Calculated properties

When alluaudite-like Na₃In₂P₃O₁₂(010) (terminated by a half-occupied layer of Na₂O₄, with Na beneath) is calculated with r2SCAN meta-GGA, the occupied surface-state level above the bulk VBM is 0.93 eV, the empty surface state depth below EC is 0.38 eV and the tensile surface stress τ averaged over in-plane directions is 0.9 N/m.

We ran r2SCAN meta-GGA on BaSiP₂O₈(001) [C2/m] (terminated by a half-occupied layer of Ba, with O beneath) and found that its occupied surface-state level above the bulk VBM is 0.29 eV and its tensile surface stress τ averaged over in-plane directions is -0.6 N/m.

When the (110) surface of YMoN3 [C2/c] (ending in half a plane of N over Y) is calculated with r2SCAN meta-GGA, the occupied surface-state level above the bulk VBM is 0.46 eV and the tensile surface stress τ averaged over in-plane directions is 1.1 N/m.

When K₃LaAs₂O₈(001) [P2₁] (terminated by O (out of KAsO), with KAs (out of KAsO) and O beneath) is calculated with r2SCAN meta-GGA, the occupied surface-state level above the bulk VBM is 0.87 eV, the empty surface state depth below EC is 0.17 eV and the tensile surface stress τ averaged over in-plane directions is 0.6 N/m.